Calculated properties

formula  symmetry  case  theory  result
Ag₂GaAlSe₄  I4̄  Ni on the Ga site  r2SCAN+rVV10 with HSE06 band edges  zero-phonon transition energy for electron capture by the q = 0 defect 1.06 eV; dFC (electron capture, initial charge state 0) 0.19 eV; mean phonon energy ħω for electron capture at q = 0 26 meV; Huang–Rhys factor (lower bound) for electron capture in the 0 charge state 7.4; classical electron capture barrier for charge state 0 1.00 eV; PL peak position for radiative electron capture by the 0 charge state 0.87 eV
(010) C₁₆H₂₀CoN₁₄S₂ surface  P1̄  terminated by H (out of 3 H), with 2 H (out of H₂N₂), C (out of CH), C, H (out of CH), 2 N (out of H₂N₂), 2 H (out of 3 H) and CHN beneath  r2SCAN+rVV10  γ_surf 0.17 J m-2
SrMg2P2  P-3m1  (10-11) surface, ending in Mg over P, from the bulk band edges  r2SCAN  E_vac − E_CBM 2.09 eV
Ir0.25Pt0.75Ge  Pnma  random alloy  r2SCAN  mixing energy -27.4 meV/atom; ΔH_mix/[x(1 − x)] -0.292 eV per shared site; mass density 13.75 g/cm3; relative excess volume V^E/V_Vegard -0.7 %